Simulation summary

r2SCAN meta-GGA predicts that Nd6Ti8O25 (Cmc21) has a density of 5.66 g/cm^3, a formation energy with respect to competing phases of 45 meV/atom and a DOS at EF of 0.00 per eV per atom. r2SCAN+rVV10 gives rhombohedral Ga2Se3 (gallium sesquiselenide) (R-3m, #166) a density of 5.75 g/cm^3, an E_coh per atom of 3.35 eV/atom and a DOS at EF of 0.117 per eV per atom. In the lab, Ga2Se3 (phase not stated) shows a cohesive energy of 3.37 eV per atom (heats of formation).